DFT results

r2SCAN meta-GGA predicts that Pd2In [Pnma] has an unscreened Drude plasma frequency ħω_p of 5.26 eV, a lowest bare plasma energy over all polarisations of 3.68 eV, a LSPR quality factor −ε′/ε″ (λ = 633 nm) of 0.66, an absorptance averaged over the solar spectrum in the opaque limit of 34 %, a T_vis of a 10 nm film of 33 % and a spectral width of the hyperbolic regime of 0.00 eV.
r2SCAN meta-GGA gives YHgIn2 [P4/mmm] an unscreened Drude plasma frequency ħω_p of 5.61 eV, a lowest plasmon excitation energy of 11.92 eV, a LSPR quality factor −ε′/ε″ (λ = 633 nm) of 0.81, an absorptance averaged over the solar spectrum in the opaque limit of 28 %, a T_vis of a 10 nm film of 19 % and a spectral width of the hyperbolic regime of 0.00 eV.
r2SCAN meta-GGA gives La6C2O3N [C2/m] an unscreened Drude plasma frequency ħω_p of 3.11 eV, a lowest bare plasma energy over all polarisations of 3.01 eV, a lowest plasmon excitation energy of 11.55 eV, an absorptance averaged over the solar spectrum in the opaque limit of 71 %, a T_vis of a 10 nm film of 65 % and a spectral width of the hyperbolic regime of 0.00 eV.
r2SCAN+rVV10 gives Ni2PdSe6 [C2/m] an unscreened Drude plasma frequency ħω_p of 4.04 eV, a lowest bare plasma energy over all polarisations of 3.76 eV, a lowest plasmon excitation energy of 20.86 eV, a LSPR quality factor −ε′/ε″ (λ = 633 nm) of 0.31, an absorptance averaged over the solar spectrum in the opaque limit of 35 % and a T_vis of a 10 nm film of 20 %.
r2SCAN meta-GGA predicts that Ba2ZnIn4Ga3 [P-4m2] has an unscreened Drude plasma frequency ħω_p of 3.95 eV, a lowest bare plasma energy over all polarisations of 2.63 eV, a lowest plasmon excitation energy of 11.13 eV, a LSPR quality factor −ε′/ε″ (λ = 633 nm) of 0.03, an absorptance averaged over the solar spectrum in the opaque limit of 38 % and a T_vis of a 10 nm film of 17 %.
r2SCAN meta-GGA predicts that SrZn2InAl [I4mm] has an unscreened Drude plasma frequency ħω_p of 5.93 eV, a lowest bare plasma energy over all polarisations of 5.73 eV, a lowest plasmon excitation energy of 11.52 eV, a LSPR quality factor −ε′/ε″ (λ = 633 nm) of 0.13, an absorptance averaged over the solar spectrum in the opaque limit of 37 % and a T_vis of a 10 nm film of 23 %.
r2SCAN meta-GGA gives Ni3Zn [Pm-3m] an unscreened Drude plasma frequency ħω_p of 5.52 eV, a lowest plasmon excitation energy of 11.00 eV, a LSPR quality factor −ε′/ε″ (λ = 633 nm) of 0.58, an absorptance averaged over the solar spectrum in the opaque limit of 30 %, a T_vis of a 10 nm film of 24 % and a mean ε2 over 800–2500 nm (interband only, no Drude term) of 51.
r2SCAN meta-GGA gives Ag3ZnGa7 [C2/m] an unscreened Drude plasma frequency ħω_p of 6.21 eV, a lowest bare plasma energy over all polarisations of 5.59 eV, a lowest plasmon excitation energy of 12.40 eV, a LSPR quality factor −ε′/ε″ (λ = 633 nm) of 0.91, an absorptance averaged over the solar spectrum in the opaque limit of 21 % and a T_vis of a 10 nm film of 14 %.
r2SCAN meta-GGA predicts that Zn2Al7 [P-31m] has an unscreened Drude plasma frequency ħω_p of 11.13 eV, a lowest plasmon excitation energy of 15.67 eV, a LSPR quality factor −ε′/ε″ (λ = 633 nm) of 1.4, an absorptance averaged over the solar spectrum in the opaque limit of 10 %, a T_vis of a 10 nm film of 8 % and a spectral width of the hyperbolic regime of 0.00 eV.
r2SCAN meta-GGA gives MgRhGa2 [Cmcm] an unscreened Drude plasma frequency ħω_p of 5.05 eV, a lowest bare plasma energy over all polarisations of 3.60 eV, a lowest plasmon excitation energy of 15.79 eV, an absorptance averaged over the solar spectrum in the opaque limit of 43 %, a T_vis of a 10 nm film of 27 % and a spectral width of the hyperbolic regime of 0.00 eV.
r2SCAN meta-GGA predicts that BaAuZn [P-6m2] has an unscreened Drude plasma frequency ħω_p of 4.79 eV, a lowest bare plasma energy over all polarisations of 4.00 eV, a lowest plasmon excitation energy of 3.88 eV, an above-plasmon transparency window width of 0.00 eV, a LSPR quality factor −ε′/ε″ (λ = 633 nm) of 0.41 and an absorptance averaged over the solar spectrum in the opaque limit of 35 %.
r2SCAN meta-GGA gives Mg2IrSn2 [C2/m] an unscreened Drude plasma frequency ħω_p of 4.61 eV, a lowest bare plasma energy over all polarisations of 3.46 eV, a lowest plasmon excitation energy of 14.63 eV, a LSPR quality factor −ε′/ε″ (λ = 633 nm) of 0.11, an absorptance averaged over the solar spectrum in the opaque limit of 40 % and a T_vis of a 10 nm film of 34 %.